compound & space group & system & theory & remark & result \\
\hline
W & Pm-3n & Be migration by the vacancy mechanism, on W's site, paired with a vacancy of W & PBEsol on r2SCAN geometries & not checked against measurements & migration barrier (within the (001) plane) 2.45 eV; upper bound on the migration barrier (in all three dimensions) 2.58 eV; top of the highest hop in which the guest moves (above the lowest guest-vacancy pair) 1.68 eV; solute-vacancy binding energy (positive if they attract) 0.02 eV \\
HfN & Fm-3m & Sn migration by the vacancy mechanism, on Hf's site, paired with a vacancy of Hf & RPBE on r2SCAN geometries & not checked against measurements; activation energies built on it missed their lab check & migration barrier (in all three dimensions) 3.46 eV; top of the highest hop in which the guest moves (above the lowest guest-vacancy pair) 1.13 eV \\
diffusion of the Ge interstitial or interstitialcy along the Σ5 (001) twist grain boundary in diamond-cubic Si & - & charge 0 & HSE06 hybrid DFT & not checked against measurements & migration barrier (along [310]) 1.67 eV; migration barrier (along [-130]) 1.72 eV; migration barrier in the easiest direction minus the bulk's 0.98 eV; migration barrier in the easiest direction minus the bulk's, plus the segregation energy -0.76 eV \\
diffusion of the interstitial H along the coincidence interface of Si-terminated NiSi2(111) with Si-terminated 3C-SiC(111) & - & matched at 9:13 surface cells, rotated by 13.9°, SiC strained by 2.9% and 2.9% & RPBE & the same calculation in r2SCAN missed its lab check; an idealized interface; some host atoms leave their sites in the lowest form & migration barrier (along [-101]) 0.93 eV; migration barrier (along [1-21]) 0.93 eV; migration barrier in the easiest direction minus the bulk's 0.76 eV; migration barrier in the easiest direction minus the bulk's, plus the segregation energy -0.44 eV \\
diffusion of the pair of substitutional P and a vacancy on Si sites along the (110) twin boundary in MnP-type NiSi & - & - & DFT (PBEsol) & not checked against measurements & migration barrier (along [001]) 1.88 eV; migration barrier (along [1-10]) 1.88 eV; migration barrier in the easiest direction minus the bulk's 0.30 eV; migration barrier in the easiest direction minus the bulk's, plus the segregation energy -0.48 eV \\
molybdenum disilicide & I4/mmm & Hf diffusing by the vacancy mechanism, on Mo's site, paired with a vacancy of Mo & optB86b-vdW on r2SCAN geometries & not checked against measurements; an upper bound; activation energies built on it missed their lab check & migration barrier (within the (001) plane) 5.75 eV; upper bound on the migration barrier (in all three dimensions) 8.39 eV; top of the highest hop in which the guest moves (above the lowest guest-vacancy pair) 3.96 eV \\
diffusion of the pair of substitutional S and a vacancy on Si sites along the Σ5 (310)[001] symmetric tilt grain boundary in fluorite CoSi2 & - & - & RPBE & not checked against measurements; a lower path may exist & migration barrier (along [001]) 2.24 eV; migration barrier (along [1-30]) 2.81 eV; migration barrier in the easiest direction minus the bulk's 0.51 eV; migration barrier in the easiest direction minus the bulk's, plus the segregation energy -1.61 eV \\
titanium mononitride & Fm-3m & Ir diffusing by the vacancy mechanism, on N's site, paired with a vacancy of N & PBEsol on r2SCAN geometries & not checked against measurements; activation energies built on it missed their lab check & migration barrier (in all three dimensions) 3.12 eV; top of the highest hop in which the guest moves (above the lowest guest-vacancy pair) 1.19 eV \\
HfC & Fm-3m & La migration by the vacancy mechanism, on Hf's site, paired with a vacancy of Hf & RPBE on r2SCAN geometries & not checked against measurements; an upper bound; a lower path may be missing; activation energies built on it missed their lab check & migration barrier (in all three dimensions) 4.59 eV; top of the highest hop in which the guest moves (above the lowest guest-vacancy pair) 4.59 eV \\
tantalum mononitride & P-62m & W diffusing interstitially & RPBE on r2SCAN geometries & not checked against measurements & migration barrier (within the (001) plane) 2.12 eV; migration barrier (in all three dimensions) 2.36 eV \\
RuSi & Pm-3m & Cu migration by the interstitial mechanism & optB86b-vdW on r2SCAN geometries & not checked against measurements & migration barrier (in all three dimensions) 0.66 eV; solution energy at the highest saddle (against bulk Cu) 6.57 eV \\
rhodium aluminide & Pm-3m & Mg diffusing by the vacancy mechanism, on Al's site, paired with a vacancy of Al & PBEsol on r2SCAN geometries & not checked against measurements; activation energies built on it missed their lab check & migration barrier (in all three dimensions) 2.13 eV; top of the highest hop in which the guest moves (above the lowest guest-vacancy pair) 2.12 eV \\
Si2N2O & Cmc21 & S migration by the interstitial mechanism, path: the lowest for long-range travel along one line, charge 0 & r2SCAN meta-GGA & not checked against measurements & migration barrier 0.60 eV \\
NbB2 & P6/mmm & Zn migration by the vacancy mechanism, on Nb's site, paired with a vacancy of Nb & RPBE on r2SCAN geometries & not checked against measurements; an upper bound; activation energies built on it missed their lab check & migration barrier (within the (001) plane) 5.14 eV; top of the highest hop in which the guest moves (above the lowest guest-vacancy pair) 0.15 eV \\
ScAl & Pm-3m & Mg migration by the vacancy mechanism, on Sc's site, paired with a vacancy of Sc & r2SCAN meta-GGA & not checked against measurements; the whole cell distorts, so it may depend on the cell's size; an upper bound; activation energies built on it missed their lab check & migration barrier (in all three dimensions) 1.64 eV; top of the highest hop in which the guest moves (above the lowest guest-vacancy pair) 1.41 eV \\
W2C & P-31m & Na migration by the vacancy mechanism, on W's site, paired with a vacancy of W & r2SCAN meta-GGA & not checked against measurements; activation energies built on it missed their lab check & migration barrier (in all three dimensions) 3.58 eV; top of the highest hop in which the guest moves (above the lowest guest-vacancy pair) 3.43 eV \\
dinickel silicide & Pnma & Bi diffusing by the vacancy mechanism, starting from Bi on Ni's site and a vacancy of Ni, whose lowest pair has Bi moved to Si's site, axes b < a < c & r2SCAN meta-GGA & not checked against measurements; an upper bound; activation energies built on it missed their lab check & migration barrier (along [010]) 2.18 eV; upper bound on the migration barrier (in all three dimensions) 2.33 eV; top of the highest hop in which the guest moves (above the lowest guest-vacancy pair) 1.33 eV \\
diffusion of the pair of substitutional W and a vacancy on Al sites along the Σ5 (310)[001] symmetric tilt grain boundary in CsCl-type IrAl & - & - & RPBE & not checked against measurements & migration barrier (along [1-30]) 4.81 eV \\
purple gold & Fm-3m & Bi diffusing by the vacancy mechanism, on Al's site, paired with a vacancy of Al & optB86b-vdW on r2SCAN geometries & not checked against measurements; an upper bound; activation energies built on it missed their lab check & migration barrier (in all three dimensions) 0.95 eV; top of the highest hop in which the guest moves (above the lowest guest-vacancy pair) 0.68 eV \\
molybdenum phosphide & P-6m2 & vanadium diffusing by the vacancy mechanism, on Mo's site, paired with a vacancy of Mo & PBEsol on r2SCAN geometries & not checked against measurements; activation energies built on it missed their lab check & migration barrier (within the (001) plane) 4.12 eV; upper bound on the migration barrier (in all three dimensions) 5.66 eV; top of the highest hop in which the guest moves (above the lowest guest-vacancy pair) 3.36 eV \\
molybdenum monocarbide & P-6m2 & Ir diffusing by the vacancy mechanism, on Mo's site, paired with a vacancy of Mo & r2SCAN meta-GGA & not checked against measurements; activation energies built on it missed their lab check & migration barrier (along [001]) 3.52 eV; upper bound on the migration barrier (in all three dimensions) 3.85 eV; top of the highest hop in which the guest moves (above the lowest guest-vacancy pair) 1.82 eV \\
RuTi & Pm-3m & Ag migration by the vacancy mechanism, on Ti's site, paired with a vacancy of Ti & r2SCAN meta-GGA & not checked against measurements; an upper bound; activation energies built on it missed their lab check & migration barrier (in all three dimensions) 2.57 eV; top of the highest hop in which the guest moves (above the lowest guest-vacancy pair) 2.32 eV \\
niobium(IV) carbide & Fm-3m & Zn diffusing by the vacancy mechanism, on Nb's site, paired with a vacancy of Nb & r2SCAN meta-GGA & not checked against measurements; activation energies built on it missed their lab check & migration barrier (in all three dimensions) 4.23 eV; top of the highest hop in which the guest moves (above the lowest guest-vacancy pair) 0.66 eV \\
zirconium diboride & P6/mmm & Si diffusing by the vacancy mechanism, on Zr's site, paired with a vacancy of Zr & optB86b-vdW on r2SCAN geometries & not checked against measurements; activation energies built on it missed their lab check & migration barrier (within the (001) plane) 4.45 eV; upper bound on the migration barrier (in all three dimensions) 8.35 eV; top of the highest hop in which the guest moves (above the lowest guest-vacancy pair) 4.45 eV \\